{"compound": "CoNiPt4", "space_group": "P4/mmm", "method": "r²SCAN", "N_3d(EF) of Co in states/(eV·Co atom)": 1.22, "N_3d(EF) of Ni in states/(eV·Ni atom)": 1.05, "N_5d(EF) of Pt in states/(eV·Pt atom)": 0.50}
{"compound": "Ba2Co(AsO4)2", "space_group": "P-1", "method": "r2SCAN+U shifted to the HSE06 gap", "refractive index at 589 nm at 41° to the c axis": 1.73, "refractive index at 589 nm in a direction 35° from the a axis": 1.76, "refractive index at 589 nm at 50° to the c axis": 1.78}
{"compound": "ordered Sr0.5Ca2.5Mn2GaO8", "space_group": "Pm", "method": "r2SCAN+U", "magnetic moment per atom [Bohr magnetons per atom]": 0.5}
{"compound": "BaPd4Al8", "space_group": "I4/mmm", "method": "r²SCAN", "ρ × λ (worst axis) [×10⁻¹⁶ Ω m²]": 25.2}
{"compound": "FePd3Pt12", "space_group": "P4/mmm", "method": "r²SCAN", "magnetic moment per atom [Bohr magnetons per atom]": 0.5}
{"compound": "Sr2Cu3AuGa4", "space_group": "P-4m2", "method": "r²SCAN", "width of the energy range where the principal components of Re ε differ in sign [eV]": 0.00, "avg. Im ε_inter for λ from 800 to 2500 nm": 36}
{"compound": "cubic Cr3B7O13Br boracite", "method": "r2SCAN+U", "average atomic basin volume of chromium from Bader analysis [Å3]": 11.4, "average atomic basin volume of boron from Bader analysis [Å3]": 1.2, "average atomic basin volume of oxygen from Bader analysis [Å3]": 11.5, "average atomic basin volume of bromine from Bader analysis [Å3]": 31.4}
{"compound": "V6MnFe5", "space_group": "Immm", "method": "r²SCAN", "elastic stiffness C44 [GPa]": 99.8, "elastic stiffness C55 [GPa]": 93.6, "elastic stiffness C66 [GPa]": 99.2}
{"compound": "Rb5SiO4(OH)", "space_group": "C2/m", "method": "r²SCAN", "hole mass 3° off the bc-plane normal [m0]": 9.2, "effective hole mass parallel to b [m0]": 30, "hole band mass in a direction inclined at 3° to [001] [m0]": 31}
{"compound": "Ca2CoNbO6", "space_group": "P21/m", "method": "r2SCAN+U shifted to the HSE06 gap", "refractive index at 589 nm in a direction 31° from the a axis": 2.28, "refractive index at 589 nm at 31° to the c axis": 2.29, "index of refraction for b-polarized light (589 nm)": 2.52}
{"compound": "SrCe2ZnN4", "space_group": "Cmcm", "method": "r2SCAN+SOC", "SOC-induced valence-band spin splitting [meV]": 0.00, "valence-band spin-splitting coefficient α [eV Å]": 0.00, "conduction-band spin splitting Δc [meV]": 0.00, "spin-splitting strength α in the conduction band [eV Å]": 0.00}
{"compound": "ZrTiAg", "space_group": "I4mm", "method": "r²SCAN", "enthalpy of formation [eV/atom]": -0.1}
{"compound": "Na2CeGeTe4", "space_group": "P2/m", "method": "r2SCAN+rVV10", "calculated smallest direct gap including spin–orbit coupling (SOC) [eV]": 0.26}
{"compound": "aluminum oxyhydroxide (AlO(OH))", "space_group": "Cmc21", "method": "HSE06", "calculated minimum vertical gap between the valence and conduction bands [eV]": 7.34, "calculated band gap in the presence of spin-orbit coupling [eV]": 7.34}
{"compound": "Cs4Ta2S11", "space_group": "Pca21", "method": "r2SCAN+rVV10 shifted to the HSE06 gap", "calculated onset–gap separation (E_onset − E_gap) [eV]": 0.14, "direct-transition absorption onset at α = 10 × 10⁴ cm⁻¹ [eV]": 3.30, "direct contribution to the absorption coefficient at 589 nm [per μm]": 0.00, "ideal solar cell efficiency η (thickness L = 0.5 μm, direct absorption) [%]": 7.3}
{"compound": "TaMoB2", "space_group": "Amm2", "method": "r²SCAN", "absorption cross section per unit volume of a small sphere in water from 400 to 700 nm [μm²/μm³]": 15, "absorption cross section per unit volume of a small sphere in water from 700 to 1350 nm [μm²/μm³]": 5.0}